When a pair made of an In dopant on a Hf site and a Cu interstitial defect in monoclinic HfO2 (charge-state-specific ground-state geometry) is calculated with HSE (remark: not checked against measurements), the (1+/0) charge transition level above the VBM is 2.83 eV, the pressure dependence of the (+1/0) level above EV, d(ET − EV)/dP is -1 meV/GPa and the shift per unit pressure of the (+1/0) trap depth measured from the conduction band edge, EC − ET is 2 meV/GPa. When interstitial Pt in InAl3As4 [P-43m] (an ordered alloy) is calculated with G0W0@r2SCAN + r2SCAN relaxation energies (remark: a lower state may be missing; spin-orbit coupling matters here, and is left out; less sure for a partly filled d or f shell; not converged with the cell's size; not checked against measurements), the (1+/0) charge transition level above the VBM is 0.49 eV. We ran HSE on a pair made of a Cl dopant on an O site and a Sr dopant on a Zr site in monoclinic ZrO2 (charge-state-specific ground-state geometry) (remark: not checked against measurements) and found that its (1−/2−) charge transition level above the VBM is 5.07 eV, its pressure dependence of the (-1/-2) level above EV, d(ET − EV)/dP is 12 meV/GPa and its shift per unit pressure of the (-1/-2) trap depth measured from the conduction band edge, EC − ET is -16 meV/GPa. When a H interstitial defect in Cu2O [No. 224] (total magnetic moment 0 μB for q = +1 and 1 μB for q = 0, metastable configuration at q = +1) is calculated with HSE, the (1+/0) charge transition level above the VBM is 0.36 eV and the (1+/0) charge transition level below the CBM is 1.68 eV.